According to r²SCAN, Hf8BC7 (Fm-3m) has a formation energy of -1.00 eV per atom.
According to r²SCAN, the Ti4CN3(001) surface (I4/mmm) has a surface energy of 1.59 J/m².
According to GW (G0W0 from r2SCAN), ordered CdTe0.25Se0.75 (I-42m) (start: r²SCAN) has a calculated band gap of 1.62 eV.
According to r²SCAN, PrFeSi2 (Cmcm) (remark: 4f moments left out) has a largest atomic moment of 2.25 μB, a magnetisation of 0.00 T, a size of the spin polarisation at Fermi level of 0.00 % and a lead of parallel spins over the best other order of -9 meV per magnetic atom.